N_O near the a-HfO2/a-InGaZn4O7 interface, distance to interface 2 = 6.5 Å, in a-InGaZn4O7, nearest neighbors 1 × Ga, 1 × In, 2 × Zn | HSE06 hybrid DFT (remark: one site in one model; a metastable level; this method missed its lab check) | Et − Ev (0/-1), a-InGaZn4O7 1.42 eV | energy from the 0/-1 transition level up to the amorphous InGaZn4O7 CBM 1.05 eV | Et − Ev (0/-1), a-HfO2 1.45 eV | energy from the 0/-1 transition level up to the amorphous HfO2 CBM 4.10 eV